Simulation summary

Formula; System; Functional; Result
gaseous SiF2(NEt2)⁻; singlet, anion of: (diethylamido)difluorosilicon; ωB97X-D3(BJ); "Hirshfeld atomic charge of Si -0.03 e; Hirshfeld charge on each F atom -0.30 e; q_Hirshfeld(NEt2) -0.37 e"
gaseous Si(OMe)3(O2CH)⁺; doublet, cation of: (formato)trimethoxysilane; ωB97X-D3(BJ); "Hirshfeld atomic charge of Si 0.64 e; lowest net charge (Hirshfeld) on an individual methoxido ligand -0.02 e; max q_Hirshfeld(OMe ligand) 0.17 e; Hirshfeld charge on the formato ligand 0.22 e; Si Hirshfeld spin population 0.01; lowest Hirshfeld spin population on any one OMe ligand 0.00"
gaseous SiOF⁺; singlet, cation of: fluorooxosilicon; ωB97X-D3(BJ); "Hirshfeld atomic charge of Si 1.23 e; Hirshfeld atomic charge of O -0.22 e; Hirshfeld atomic charge of F -0.02 e"
gaseous Si(CF3)2; name: bis(trifluoromethyl)silicon; ωB97X-D3(BJ); "Hirshfeld atomic charge of Si 0.32 e; Hirshfeld charge on each trifluoromethyl ligand -0.16 e"
gaseous SiF(NH2)2⁻; singlet, anion of: diamidofluorosilicon; ωB97X-D3(BJ); "Hirshfeld atomic charge of Si -0.11 e; Hirshfeld atomic charge of F -0.34 e; Hirshfeld q(NH2) per ligand -0.28 e"
gaseous SiPh(OMe); name: methoxo(phenyl)silicon; ωB97X-D3(BJ); "Hirshfeld atomic charge of Si 0.23 e; Hirshfeld charge on the phenyl ligand -0.10 e; Hirshfeld fragment charge of CH3O -0.13 e"
gaseous SiHMe2⁻; singlet, anion of: hydridodimethylsilicon; ωB97X-D3(BJ); "Hirshfeld atomic charge of Si -0.27 e; net Hirshfeld charge on the single-atom hydrogen ligand of the central silicon -0.16 e; Hirshfeld fragment charge per coordinated methyl group -0.29 e"
gaseous SiCl2(SMe2)⁺; doublet, cation of: dichloro(dimethyl sulfide)silicon; ωB97X-D3(BJ); "Hirshfeld atomic charge of Si 0.38 e; Hirshfeld charge on each Cl atom 0.00 e; Hirshfeld charge on the dimethyl sulfide ligand 0.62 e; Si Hirshfeld spin population 0.66; integrated spin density on each Cl atom (Hirshfeld partitioning) 0.11; Hirshfeld spin population on the dimethyl sulfide ligand 0.12"
gaseous SiF2(NCO)⁻; singlet, anion of: difluoro(isocyanato)silicon; ωB97X-D3(BJ); "Hirshfeld atomic charge of Si 0.04 e; Hirshfeld charge on each F atom -0.29 e; Hirshfeld charge on the isocyanato ligand -0.46 e"
gaseous SiF3(NMe2); name: (dimethylamino)trifluorosilane; ωB97X-D3(BJ); "Hirshfeld atomic charge of Si 0.60 e; Hirshfeld charge on each F atom -0.19 e; Hirshfeld partial charge of the N(CH3)2 ligand -0.02 e"
gaseous SiF3(OtBu)⁻; doublet, in loosely held pieces, anion of: (tert-butoxy)trifluorosilane; ωB97X-D3(BJ); "Hirshfeld atomic charge of Si 0.45 e; Hirshfeld charge on each F atom -0.24 e; Si Hirshfeld spin population 0.01; integrated spin density on each F atom (Hirshfeld partitioning) 0.00"
gaseous SiMeCl3; name: trichloro(methyl)silane; ωB97X-D3(BJ); "Hirshfeld atomic charge of Si 0.36 e; Hirshfeld charge on the CH₃ ligand -0.04 e; Hirshfeld charge on each Cl atom -0.11 e"